Calculated properties

silanol-terminated SiO2 (α-cristobalite, (101) face) with 4.9 single ≡Si–OH sites per nm², C atom (in C10H16, which has no bond to the surface; bonded to 3 C; one of 4 alike) of reacted Sr(C5Me5)2 (split into C10H15Sr (on O) and C10H16 (with H from the slab, with no bond to the surface)), θ = 0.61 nm⁻²; HSE06 ΔSCF on r²SCAN+rVV10 geometries (remark: not checked against measurements; other products may be lower); core-level C 1s binding-energy shift (relative to C bonded to 3 C and Sr in gaseous Sr(C5Me5)2): 0.78 eV
Ge(100)-p(2×2) (clean, buckled dimers), C atom (bonded to 3 H and Al; one of 2 alike) of intact adsorbed AlMe3, θ = 0.78 nm⁻²; PBEsol ΔSCF on r²SCAN+rVV10 geometries (remark: not checked against measurements; at best metastable, as a reacted form is lower); C 1s core-level shift with respect to C bound to 3 H and Al in gaseous TMA: -1.25 eV
hydroxylated monoclinic HfO2(-111), with 2.3 terminal OH and 2.3 bridging OH per nm², C atom (in C5H12CuSi; bonded to 3 H and Si; one of 3 alike) of the adsorbed product of the step O-H* + Cu(hfac)(vtms) → O-Cu(vtms)* + Hhfac (vtms = vinyltrimethylsilane), coverage 0.76 per nm²; PBEsol ΔSCF on r²SCAN+rVV10 geometries (remark: not checked against measurements; the product may have lower forms); core-level C 1s binding-energy shift (relative to C bonded to 3 H and Si in gaseous Cu(hfac)(vtms)): -0.48 eV
C in Fd-3m, Rh on C's site, charge +1, atom: C with 3 C at 1.50 to 1.51 Å and 1 Rh at 1.82 Å, 1.8 Å from the defect; r²SCAN ΔSCF (remark: such values missed their lab check; one k-point can split like atoms by about 0.3 eV); E_B(C 1s) − E_B(C 1s, perfect crystal): 0.29 eV; initial-state contribution to the C 1s core-level shift relative to the perfect crystal: 0.73 eV; screening contribution to the C 1s binding-energy shift with respect to the pristine crystal: -0.44 eV